Simulation summary

Formula, Case, Theory, Remark, "E_B(Mo 3d5/2) (E_F = 0, calibrated to one experimental line) [eV]", Mo 3d5/2 binding energy shift relative to the substrate peak [eV], ΔBE_initial(Mo 3d5/2) vs. substrate peak [eV], Screening component of the substrate-referenced molybdenum 3d5/2 binding-energy shift [eV]
pristine Mo(110), "surface Mo atom (bonded to 10 Mo, and to N of the adsorbate; 0.1 Å above the adsorbate-free surface's top heavy atom) beside intact adsorbed tBuNH2, coverage 0.89 per nm²", r2SCAN ΔSCF on r2SCAN+rVV10 geometries, "its lab check passed, but had no case like this", 227.84, -0.06, 0.10, -0.16